DFT results

PBE run on TiZrO4 (Cmmm), on the lattice of TiGeO4 finished: mean distance to the nearest neighbour = 1.909 Å, mean distance from the Zr site to its 6 nearest neighbours = 2.007 Å
PBE run on ZnCdSe2 (P3m1), +3.6% biaxial strain in the (0001) plane, other dimensions held finished: mean distance to the nearest neighbour = 2.595 Å, shortest distance from Zn to its first shell of neighbours = 2.514 Å, longest distance from Zn to its first shell of neighbours = 2.621 Å
r²SCAN run on Ca2TaO4 (Cmce, #64), keeping the Ca2RuO4 lattice finished: mean distance to the nearest neighbour = 2.065 Å, mean distance from the Ta site to its 6 nearest neighbours = 1.994 Å
PBEsol run on AlBO3 (R-3c, #167), keeping the ScBO3 lattice finished: mean distance to the nearest neighbour = 1.556 Å, mean distance from the Al site to its 6 nearest neighbours = 2.105 Å
PBEsol run on MgGdIr4 (F-43m, #216), keeping the MgGdNi4 lattice finished: mean distance to the nearest neighbour = 2.583 Å, mean distance from the Ir site to its 6 nearest neighbours = 2.446 Å
PBEsol run on NbTi3Si4 (Pmmm, #47), under biaxial strain of +2.4% in the (001) plane, other dimensions fixed finished: mean distance to the nearest neighbour = 2.615 Å, shortest distance from Si to its first shell of neighbours = 2.598 Å, longest distance from Si to its first shell of neighbours = 2.930 Å
PBEsol run on PtNiGe2 (P21/m, #11), under biaxial strain of +1.5% in the (001) plane, other dimensions fixed finished: mean distance to the nearest neighbour = 2.408 Å, shortest distance from Pt to its first shell of neighbours = 2.503 Å, longest distance from Pt to its first shell of neighbours = 2.979 Å
r²SCAN run on Mo3Al5 (P4/mmm, #123), shear strain of +1.5% between the [110] and [001] directions finished: mean distance to the nearest neighbour = 2.688 Å, shortest distance from Al to its first shell of neighbours = 2.687 Å, longest distance from Al to its first shell of neighbours = 2.842 Å